Compound, System, Theory, Remark, Result
vdW bilayer of In2S3 with α-In2Se3-type layers stacked AbBcA BaCcB and their four-coordinate sides pointing away from each other, "layers pressed together at 1 GPa, registry given from bottom to top, anions as capital letters", r²SCAN+rVV10, "not checked against measurements; a layer's own planes slip at some shifts, so it may keep its form only by symmetry", interlayer spacing between the facing atomic planes 2.827 Å; electrostatic potential step (vacuum above minus below) -0.6 mV; interlayer shear mode of rigid layers 18.6 cm-1; interlayer breathing mode of rigid layers 32.1 cm-1; mean electrostatic potential at the upper layer's atoms minus the lower's -1.1 mV; electron transfer from the lower layer to the upper -0.49 ×10¹² cm⁻²
PtSSe (S-Pt-Se from the bottom) on SnS2 bilayer in AbC AbC stacking, "anion positions in capital letters, lowest plane first, strained to remove the lattice mismatch", r²SCAN+rVV10, not checked against measurements, interlayer spacing between the facing atomic planes 2.902 Å; electrostatic potential step (vacuum above minus below) 561.6 mV; interlayer shear mode of rigid layers 19.9 cm-1; interlayer breathing mode of rigid layers 28.2 cm-1; electron transfer from the lower layer to the upper 4.55 ×10¹² cm⁻²
bilayer of GaSe-type GaInS2 (S-In-Ga-S from the bottom) on ZrS2 in AbC AbbA stacking, "anion positions in capital letters, lowest plane first, strained to remove the lattice mismatch", r²SCAN+rVV10, not checked against measurements, interlayer spacing between the facing atomic planes 3.029 Å; electrostatic potential step (vacuum above minus below) 433.5 mV; interlayer shear mode of rigid layers 17.3 cm-1; interlayer breathing mode of rigid layers 33.2 cm-1; electron transfer from the lower layer to the upper -0.12 ×10¹² cm⁻²
"BP/WSSe bilayer with BP on top and WSSe ordered Se-W-S from the bottom, in AbA Ba stacking", "anion positions in capital letters, lowest plane first, strained to remove the lattice mismatch", optB86b-vdW, not checked against measurements; sensitive to the choice of valence shells, interlayer spacing between the facing atomic planes 3.452 Å
van der Waals stack of two oppositely oriented CdI2 monolayers in the AbC AcB arrangement, "sites labeled bottom to top, uppercase for anions and lowercase for cations", LDA, not checked against measurements, interlayer spacing between the facing atomic planes 3.279 Å; electrostatic potential step (vacuum above minus below) 9.4 mV; interlayer shear mode of rigid layers 12.8 cm-1; interlayer breathing mode of rigid layers 23.8 cm-1; mean electrostatic potential at the upper layer's atoms minus the lower's 11.4 mV
bilayer of H-MoSeTe (Se-Mo-Te from the bottom) on H-MoSeTe (Te-Mo-Se from the bottom) in AbA BaB stacking, "sites labeled bottom to top, uppercase for anions and lowercase for cations", optB86b-vdW, not checked against measurements; sensitive to the choice of valence shells, interlayer spacing between the facing atomic planes 3.133 Å
bilayer of GaSe-type Ga2SSe (S-Ga-Ga-Se from the bottom) on ZrS2 in AbC AbbA stacking, "anion positions in capital letters, lowest plane first, strained to remove the lattice mismatch", r²SCAN+rVV10, not checked against measurements, interlayer spacing between the facing atomic planes 3.047 Å; electrostatic potential step (vacuum above minus below) 252.4 mV; interlayer shear mode of rigid layers 18.4 cm-1; interlayer breathing mode of rigid layers 33.3 cm-1; electron transfer from the lower layer to the upper -0.90 ×10¹² cm⁻²
a bilayer of H-MoSTe (S-Mo-Te from the bottom) on H-MoSTe (Te-Mo-S from the bottom) in AbA BaB stacking, "sites lettered from the bottom, anions in capitals", rev-vdW-DF2, not checked against measurements; sensitive to the choice of valence shells, interlayer spacing between the facing atomic planes 3.007 Å
bilayer of WSiGeN4 (N-Ge-N-W-N-Si-N from the bottom) on MoSi2N4 in AbBcBbA BcCaCcB stacking, "anion positions in capital letters, lowest plane first, strained to remove the lattice mismatch", optB86b-vdW, not checked against measurements, interlayer spacing between the facing atomic planes 2.911 Å; electrostatic potential step (vacuum above minus below) 677.8 mV; interlayer shear mode of rigid layers 17.1 cm-1; interlayer breathing mode of rigid layers 29.5 cm-1
bilayer of ZrSSe (Se-Zr-S from the bottom) on ZrSSe (S-Zr-Se from the bottom) in AbC AbC stacking, "sites labeled bottom to top, uppercase for anions and lowercase for cations", LDA, not checked against measurements, interlayer spacing between the facing atomic planes 2.791 Å; interlayer shear mode of rigid layers 24.1 cm-1; interlayer breathing mode of rigid layers 42.7 cm-1
bilayer of H-WSeTe (Se-W-Te from the bottom) in AbA CbC stacking, "sites labeled bottom to top, uppercase for anions and lowercase for cations", r²SCAN+rVV10, -, interlayer spacing between the facing atomic planes 3.539 Å; interlayer shear mode of rigid layers 8.6 cm-1; interlayer breathing mode of rigid layers 21.4 cm-1
a bilayer of GaSe-type In2SSe (S-In-In-Se from the bottom) on GaSe-type In2SSe (Se-In-In-S from the bottom) in AbbA BaaB stacking, "sites lettered from the bottom, anions in capitals", rev-vdW-DF2, not checked against measurements; sensitive to the choice of valence shells, interlayer spacing between the facing atomic planes 2.951 Å
"GaSe-type Ga2SeTe homobilayer with Se-terminated inner faces and Te-terminated outer faces in AbbA BccB stacking, Ga pairs in the middle of each layer", "sites labeled bottom to top, uppercase for anions and lowercase for cations", LDA, not checked against measurements, interlayer spacing between the facing atomic planes 2.996 Å; electrostatic potential step (vacuum above minus below) -19.7 mV; interlayer shear mode of rigid layers 14.8 cm-1; interlayer breathing mode of rigid layers 24.0 cm-1; mean electrostatic potential at the upper layer's atoms minus the lower's -23.4 mV
bilayer of HfSSe (S-Hf-Se from the bottom) on HfSSe (Se-Hf-S from the bottom) in AcB CbA stacking, "sites labeled bottom to top, uppercase for anions and lowercase for cations", rev-vdW-DF2, not checked against measurements; sensitive to the choice of valence shells, interlayer spacing between the facing atomic planes 3.095 Å
parallel bilayer of boron phosphide in Ab Bc stacking, "sites labeled bottom to top, uppercase for anions and lowercase for cations", optB86b-vdW, not checked against measurements, interlayer spacing between the facing atomic planes 3.613 Å; electrostatic potential step (vacuum above minus below) 157.4 mV; interlayer shear mode of rigid layers 32.2 cm-1; interlayer breathing mode of rigid layers 70.9 cm-1; mean electrostatic potential at the upper layer's atoms minus the lower's 156.6 mV
SnSSe (S-Sn-Se from the bottom) on ZrS2 bilayer in AbC AbC stacking, "anion positions in capital letters, lowest plane first, strained to remove the lattice mismatch", rev-vdW-DF2, not checked against measurements; sensitive to the choice of valence shells, interlayer spacing between the facing atomic planes 2.897 Å
a bilayer of GaSe-type GaInS2 (S-In-Ga-S from the bottom) on SnS2 in AbC AccA stacking, "sites lettered from the bottom, anions in capitals, strained to a common lattice", optB86b-vdW, not checked against measurements, interlayer spacing between the facing atomic planes 2.985 Å; electrostatic potential step (vacuum above minus below) 419.3 mV; interlayer shear mode of rigid layers 17.3 cm-1; interlayer breathing mode of rigid layers 30.7 cm-1
bilayer of BiTeI (I-Bi-Te from the bottom) on BiTeI (Te-Bi-I from the bottom) in AbC AbC stacking, "sites labeled bottom to top, uppercase for anions and lowercase for cations", r²SCAN+rVV10, not checked against measurements, interlayer spacing between the facing atomic planes 3.354 Å; interlayer shear mode of rigid layers 10.4 cm-1; interlayer breathing mode of rigid layers 20.7 cm-1
a bilayer of α-In2Se3-type Ga2Te3 (fourfold side up) on α-In2Se3-type Ga2Te3 (fourfold side down) in AbBcA BaCcB stacking, "sites lettered from the bottom, anions in capitals", LDA, "not checked against measurements; rough, as the gap is nearly or fully closed; a layer's own planes slip at some shifts, so it may keep its form only by symmetry", interlayer spacing between the facing atomic planes 2.905 Å; electrostatic potential step (vacuum above minus below) 9.1 mV; interlayer shear mode of rigid layers 14.7 cm-1; interlayer breathing mode of rigid layers 23.6 cm-1; mean electrostatic potential at the upper layer's atoms minus the lower's 0.7 mV
single GaSe-type InS layer on a single ZrSe2 layer in antiparallel orientation and AbC AccA registry, "anion positions in capital letters, lowest plane first, strained to remove the lattice mismatch", rev-vdW-DF2, not checked against measurements; sensitive to the choice of valence shells, interlayer spacing between the facing atomic planes 2.997 Å